Computed values

DFT (r2SCAN) predicts that SrO<sub>2</sub> (Cmcm, No. 63) (+2.25% uniaxial strain along [001]) has a static relative permittivity of 7.0.